Calculated properties

HSE06 (relaxed in HSE06) predicts that O vacancy in amorphous Ga–Zn–O with a cation ratio Ga:Zn of 1:5 (independent structural model 4 with 150 atoms) (remark: a learned potential made the glass; not checked against measurements) has a long-range migration enthalpy Em from the ground-state site, q = +2 of 1.49 eV.
DD-PBE0 gives O vacancy in amorphous In–Ga–O with a cation ratio In:Ga of 1:5 (independent structural model 4 with 180 atoms) (remark: a learned potential made the glass; not checked against measurements; corrected for the glass's own relaxation) a long-range migration enthalpy Em from the ground-state site, q = +2 of 1.33 eV.
DD-PBE0 predicts that H interstitial in amorphous In-Ga-Zn-O (In:Ga:Zn = 3:1:2) (independent structural model 2 with 168 atoms) (remark: a learned potential made the glass; the activation energy is too high, to judge by measurements; the highest saddle's energy is only estimated) has a long-range migration enthalpy Em from the ground-state site, q = +1 of 1.50 eV.
HISS gives O-site vacancy in amorphous quaternary In–Ga–Zn–O, In:Ga:Zn = 1:1:4 (mean of the samples) (remark: a learned potential made the glass; not checked against measurements) a long-range migration enthalpy Em from the ground-state site, q = +2 of 1.79 eV.
HSE06 (relaxed in HSE06) predicts that H interstitial in amorphous In-Ga-Zn-O (In:Ga:Zn = 3:2:1) (independent structural model 2 with 174 atoms) (remark: a learned potential made the glass; the activation energy is too high, to judge by measurements) has a long-range migration enthalpy Em from the ground-state site, q = +1 of 1.09 eV.
DFT-HSE06 predicts that interstitial H in loosely packed, low-density amorphous InGaZnO4 (5.24 g/cm³) (independent structural model 6 with 168 atoms) (remark: a learned potential made the glass; the activation energy is too high, to judge by measurements) has a long-range migration enthalpy Em from the ground-state site, q = +1 of 1.46 eV.
DFT-r2SCAN predicts that O vacancy in amorphous In–Ga–O with a cation ratio In:Ga of 2:1 (independent structural model 2 with 180 atoms) (remark: a learned potential made the glass; not checked against measurements; the highest saddle's energy is only estimated) has a long-range migration enthalpy Em from the ground-state site, q = +2 of 1.18 eV.
DD-PBE0 gives an O vacancy in amorphous In-Zn oxide (In:Zn = 1:5) (mean over samples) (remark: a learned potential made the glass; not checked against measurements) a long-range migration enthalpy Em from the ground-state site, q = +2 of 1.35 eV.
HISS gives O vacancy in amorphous In–Zn–O with a cation ratio In:Zn of 1:1 (independent structural model 6 with 162 atoms) (remark: a learned potential made the glass; not checked against measurements) a long-range migration enthalpy Em from the ground-state site, q = +2 of 1.26 eV.
DFT-r2SCAN gives O-site vacancy in amorphous quaternary In–Ga–Zn–O, In:Ga:Zn = 3:1:1 (independent structural model 8 with 168 atoms) (remark: a learned potential made the glass; not checked against measurements) a long-range migration enthalpy Em from the ground-state site, q = +2 of 1.44 eV.
HSE06 (relaxed in HSE06) predicts that an O vacancy in amorphous In-Ga-Zn oxide (In:Ga:Zn = 1:2:1) (171-atom sample no. 7) (remark: a learned potential made the glass; not checked against measurements) has a long-range migration enthalpy Em from the ground-state site, q = +2 of 1.87 eV.
HISS gives O-site vacancy in amorphous quaternary In–Ga–Zn–O, In:Ga:Zn = 5:1:3 (independent structural model 5 with 168 atoms) (remark: a learned potential made the glass; not checked against measurements) a long-range migration enthalpy Em from the ground-state site, q = +2 of 1.27 eV.